Simulation summary

1. amorphous InGaZnO4, O atom (bonded to 3 In; 2.88 Å from the defect) at an O vacancy holding one H (charge +1; as H on metal; the missing O was bonded to 3 In and 1 Ga; nearest metals Ga at 1.9 Å, In at 2.2 Å, In at 2.4 Å, In at 2.6 Å and Ga at 3.6 Å): HSE06 on r2SCAN geometries (remark: such values missed their lab check; a learned potential made the glass) ¹⁷O QCC (C_Q) 4.45 MHz